Task: estimate the r2SCAN + harmonic transition-state theory result for silicon dangling bond with two Si neighbors and one O neighbor, near the interface between Si(001) and HfO2 (0.4 Å into the Si from interface 1, the upper (001) face of Si against HfO2, total charge -1, reaction: Si-H → H in one of that atom's back bonds) (remark: one path at one site in one model; a carrier stays in the bands, so the reacting atoms have another charge; only H's modes are counted; no tunnelling; the same calculation in HSE06 missed its lab check).
Answer: forward-rate isotope ratio, H over D, at T = 125 °C 1.9 and forward-rate isotope ratio, H over D, at T = 400 °C 1.6